Simulation summary

Calculations on CdBaOS (Cmcm, orthorhombic) with PBEsol yield a directional harmonic mean hole mass ⟨1/mh*⟩⁻¹ of 0.620 m_e.
With LDA, we obtain for HfZrS4 (hafnium zirconium sulfide) (P-3m1, trigonal) a directional harmonic mean hole mass ⟨1/mh*⟩⁻¹ of 0.610 m_e.